L21 Co2GaV, (110)-oriented surface, top layer Co2GaV, then Co2GaV by r²SCAN → γ_surf 2.47 J/m2
WMoS4 [Amm2], (010) surface, ending in 2 S over WMo by r2SCAN+rVV10 → cleavage energy per unit area 22.4 meV Å⁻², scalar surface stress ½ Tr f (positive if tensile) 0.0 N/m
I2OTa [C2/m] by r2SCAN+rVV10 with HSE06 band edges (remark: only lower bounds) → p-type doping limit above the VBM 0.16 eV, depth of the n-type pinning level below E_C -0.89 eV
Ga2O6Ti7 [C2/m], V_Ga^{0}, Ga-rich by r²SCAN → energy of formation with atoms fixed at their unrelaxed positions 2.95 eV
La2Sc2O5 [Imma], (011) surface, ending in half a plane of Sc over O by r²SCAN → out-of-plane displacement of outer scandium atoms (positive away from the slab centre) -0.26 Å
Ba2PtAl [R3m] by r2SCAN+rVV10 → layer strain upon isolation from the bulk 1.9 %, repeat distance per layer in the bulk 8.77 Å, closest interlayer contact distance 4.95 Å
Ag4CdSi2S7 [Cc], In on Cd's site by DD-RSH-CAM (remark: further charges may be stable) → (-/+) defect level above the top of the valence band 2.15 eV, (-/+) defect level below the bottom of the conduction band 0.75 eV
O4RhTa [I41md], (110)-oriented surface, top layer 2 O, then RhTa, from the bulk band edges by HSE → valence band maximum below the vacuum level 7.79 eV